First-principles data

* [SbCl2(OH)(H2O)] dissolved in water, disphenoidal, singlet: ωB97M-V/SMD//B3LYP-D4 with no outer waters intrinsic atomic orbital (IAO) charge of the Sb atom 1.43 e, mean IAO partial charge on the Cl ligands -0.51 e, intrinsic atomic orbital (IAO) charge of the aqua ligand 0.11 e, sum of IAO atomic charges over the OH ligand -0.51 e, highest IAO charge on any H atom 0.429 e
* [Sb(OH)4]⁻(aq), disphenoidal, singlet: ωB97M-V/SMD//B3LYP-D4 with no outer waters intrinsic atomic orbital (IAO) charge of the Sb atom 1.53 e, mean IAO partial charge on the OH ligands -0.63 e, highest IAO charge on any H atom 0.380 e
* [Sb(HO2)2(OH)4]⁻(aq), octahedral, singlet, ligand bound by 2 O, protonated at O ×2; ligand, in any protonation state: peroxide: ωB97M-V/SMD//B3LYP-D4 with no outer waters intrinsic atomic orbital (IAO) charge of the Sb atom 2.36 e, mean intrinsic atomic orbital (IAO) charge per HO2 ligand -0.58 e, mean IAO partial charge on the OH ligands -0.55 e, highest IAO charge on any H atom 0.420 e
* aqueous [Sb(NO3)(OH)2(H2O)2], distorted square pyramidal, singlet, ligand bound by 1 O; ligand, in any protonation state: nitrate: ωB97M-V/SMD//B3LYP-D4 with no outer waters intrinsic atomic orbital (IAO) charge of the Sb atom 1.65 e, NO3 ligand group charge from intrinsic atomic orbital analysis -0.77 e, mean IAO partial charge on the OH ligands -0.54 e, mean IAO charge of the aqua ligands 0.11 e, highest IAO charge on any H atom 0.439 e
* [Sb(HO2)(OH)5]⁻(aq), octahedral, singlet, ligand bound by 1 O, protonated at O; ligand, in any protonation state: peroxide: ωB97M-V/SMD//B3LYP-D4 with no outer waters intrinsic atomic orbital (IAO) charge of the Sb atom 2.38 e, HO2 ligand group charge from intrinsic atomic orbital analysis -0.62 e, mean IAO partial charge on the OH ligands -0.55 e, highest IAO charge on any H atom 0.401 e
* [SbCl2(OH)2]⁻(aq), disphenoidal, singlet: ωB97M-V/SMD//B3LYP-D4 with no outer waters intrinsic atomic orbital (IAO) charge of the Sb atom 1.43 e, mean IAO partial charge on the Cl ligands -0.66 e, mean IAO partial charge on the OH ligands -0.56 e, highest IAO charge on any H atom 0.386 e
* [Sb(H3SiO4)(OH)2(H2O)] dissolved in water, seesaw, singlet, ligand bound by 1 O, protonated at O ×3; ligand, in any protonation state: silicate: ωB97M-V/SMD//B3LYP-D4 with no outer waters intrinsic atomic orbital (IAO) charge of the Sb atom 1.64 e, H3SiO4 ligand group charge from intrinsic atomic orbital analysis -0.73 e, intrinsic atomic orbital (IAO) charge of the aqua ligand 0.09 e, mean IAO partial charge on the OH ligands -0.51 e, highest IAO charge on any H atom 0.425 e